amorphous 2:1:3 indium-gallium-zinc oxide, Ga atom (bonded to 4 O at 1.83 to 1.89 Å), defect-free, quenched sample 6; HSE06 on r2SCAN geometries (remark: such values missed their lab check; a learned potential made the glass); ⁷¹Ga QCC (C_Q): 16.5 MHz
vapor-phase conversion of [Ni(tmeda)Cl2] and SiH(CH3)3 into [NiH(tmeda)Cl] and SiCl(CH3)3 via exchange of ligands, tmeda: tetramethylethylenediamine; transition-state theory with Eckart tunneling on ωB97M-V//ωB97X-D3(BJ) (remark: not checked against measurements); log10 k at 100 °C (high-pressure limit, k in cm³ molecule⁻¹ s⁻¹): -27.9; log10 k at 200 °C (high-pressure limit, k in cm³ molecule⁻¹ s⁻¹): -25.4; log10 k at 300 °C (high-pressure limit, k in cm³ molecule⁻¹ s⁻¹): -23.7; log10 k at 400 °C (high-pressure limit, k in cm³ molecule⁻¹ s⁻¹): -22.5
N-doped m-Hf0.5Zr0.5O2 (P21/c), 3.12% of anion sites substituted, with 1.56% compensating O vacancies, clamped to the polar phase's (001) plane at -2% biaxial strain, in its own lowest orientation, one quasi-random Hf16Zr16O61N2 cell; r2SCAN+rVV10; mean Bader charge on Hf atoms: 2.70 e; mean Bader charge on Zr atoms: 2.66 e; mean Bader charge on O atoms: -1.35 e; mean Bader charge on N atoms: -1.73 e
parallel bilayer of GeI2 in AbC CaB stacking, sites lettered from the bottom, anions in capitals; r2SCAN+rVV10 (remark: not checked against measurements); interlayer sliding energy measured from the AbC AbC registry: 72.22 meV per unit cell; vertical distance between the nearest atomic planes of adjacent layers: 4.127 Å
[Ge(C6H5O3)(OH)5]²⁻ dianion in the aqueous phase, octahedral, singlet, ligand bound by 1 phenolic O; ligand, in any protonation state: maltolate; ωB97M-V/SMD//B3LYP-D4 with no outer waters; HOMO energy: -8.122 eV; LUMO level (possibly a diffuse orbital): 0.870 eV; solvation energy from a continuum solvent model: -915.2 kJ/mol; μ about the COM: 20.53 D
wurtzite GaN [P63mc], B on Ga's site next to Mn on Ga's site, charge +1, C1 symmetry; PBEsol at r2SCAN's lattice; interatomic distance d_B–N from the defect B, averaged over 4 adjacent N atoms: 1.653 Å
amorphous In-Ga mixed oxide with a molar In-to-Ga ratio of 2:1, O atom (of a hydroxyl; neighbours In at 2.15 Å (which has 5 O), In at 2.38 Å (4 O); H at 0.968 Å; 0.97 Å from the defect) at interstitial H (charge -1; as a hydroxyl; nearest metals In at 2.8 Å, In at 2.8 Å, In at 3.0 Å, In at 3.0 Å and In at 3.2 Å); HSE06 on r2SCAN geometries (remark: such values missed their lab check; a learned potential made the glass; metals trap two of the electrons, and in HSE06 such forms are almost never as stable as charge +1; includes a lasting rearrangement of the glass); ¹⁷O quadrupole coupling constant (C_Q): -6.55 MHz; electric-field-gradient (EFG) asymmetry η: 0.51
the intermediate in the aqueous cleavage of the Ga-N bond of GaCl2(H2O)-NHGa(OH)2(H2O) (a cluster model of GaN) by HCl, 3 further explicit waters, etchant at 1 mol/L, its parts already together, a path on which the metal first binds the new group; at this point: with the bond whole and a new group other than water on the metal; ωB97M-V/SMD//B3LYP-D4; WBI(Ga–N_leaving): 0.54; IAO-derived charge of the gallium center: 0.90 e; partial charge on the leaving nitrogen from intrinsic atomic orbital analysis: -0.95 e
hydroxylated rutile SnO2(110) with 4.7 on-top OH and 4.7 bridging OH per square nanometre, reaction O-H* + ZnEt2 → O-ZnEt* + C2H6 (first ligand exchange), 1.29 nm² cell; r2SCAN+rVV10 (remark: sensitive to the slab's thickness); q_B(reacting H, TS): 0.52 e; q_B(reacting Zn, TS): 1.02 e; q_B(reacting C, TS): -0.41 e
hydroxylated hexagonal La2O3(0001), with 10.0 OH per nm², Al atom (in C2H6Al; bonded to 2 C, and to 2 O of the surface) of the adsorbed product of the step O-H* + AlMe3 → O-AlMe2* + CH4, coverage 0.83 per nm²; HSE06 ΔSCF on r2SCAN+rVV10 geometries (remark: its lab check passed, but had no case like this; one of several forms of this termination; the surface is metastable, as it has a lower form; its calibration, in a metal, may not carry over; the product may have lower forms; a little less sure, as it converged slowly); Al 2p3/2 core-level binding energy (CLBE, from the surface's pre-adsorption vacuum level, aligned to one measured peak): 76.18 eV
fragmentation of surface-bound Rh(CH2CHCH2)(CO)2 into surface-bound Rh(CH2CHCH2)(CO) and CO on the (111) face of rhodium initially covered by 7.9 CO/nm², 1.01 nm² cell; harmonic transition-state theory on RPBE//rev-vdW-DF2 (remark: may be too fast, as any rise to the separated fragments isn't counted; the reactant is unbound in this method, so this means little); log10 of the forward rate constant in s⁻¹ at 200 °C: 8.6; log10 of the forward rate constant in s⁻¹ at 300 °C: 9.3; log10 of the forward rate constant in s⁻¹ at 400 °C: 9.9
h-BN [P6_3/mmc], Be(B)–Al(B) pair, at the measured lattice, charge +1, spin 1, about C1 symmetry, nucleus: N with 2 B at 1.42 Å and 1 Be at 1.55 Å, 2.54 Å from the atom with the most spin; r2SCAN on HSE06 geometries; ¹⁴N quadrupole coupling constant e²qQ/h: -2.02 MHz; integrated spin magnetization in the atom's Voronoi volume: 0.163 electrons
gaseous Ge(CH2Ph)Cl3, name: (benzyl)trichlorogermane; binary-encounter-Bethe (BEB) theory on G0W0 levels//ωB97X-D3(BJ) (remark: not checked against measurements); electron-impact ionisation rate coefficient for Maxwellian electrons at kT = 2 eV: 7.3e-16 m³/s; electron-impact ionisation rate coefficient for Maxwellian electrons at kT = 3 eV: 6e-15 m³/s; electron-impact ionisation rate coefficient for Maxwellian electrons at kT = 5 eV: 4e-14 m³/s; electron-impact ionisation rate coefficient for Maxwellian electrons at kT = 10 eV: 2.1e-13 m³/s
amorphous 3:1:2 indium-gallium-zinc oxide, O atom (bonded to 2 In and 1 Ga; 3.48 Å from the defect) at interstitial H (charge +1; as a hydroxyl; nearest metals Zn at 2.3 Å, Zn at 2.5 Å, Zn at 2.8 Å, Ga at 3.1 Å and Zn at 3.1 Å); HSE06 on r2SCAN geometries (remark: such values missed their lab check; a learned potential made the glass); ¹⁷O quadrupole coupling constant (C_Q): 3.63 MHz
fluorinated monoclinic HfO2(-111) with a surface F density of 18.3 × 10¹⁴ cm⁻², surface O atom (bonded to 3 Hf, and to O of the adsorbate; 3.1 Å below the adsorbate-free surface's top heavy atom) beside adsorbed atomic O, coverage 0.76 per nm²; r2SCAN on r2SCAN+rVV10 geometries (remark: the surface is metastable, as it has a lower form; a bond of the surface opens); Q_Bader of O (ground state): -0.74 e
amorphous 1:4:1 indium-gallium-zinc oxide, 18 O atoms (those within 4 Å of the defect) at an O vacancy holding one H (charge -1; as H on metal; the missing O was bonded to 1 In and 2 Ga; nearest metals In at 1.8 Å, Ga at 1.8 Å, Ga at 2.4 Å, Ga at 3.2 Å and Ga at 3.3 Å); DFT-r2SCAN (remark: not checked against measurements; a learned potential made the glass; metals trap two of the electrons, and in HSE06 such forms are almost never as stable as charge +1; without the cell's charged background, about 0.2 eV higher per unit of positive charge); mean O 1s ΔBE (initial state, same atoms, defective minus defect-free): -0.06 eV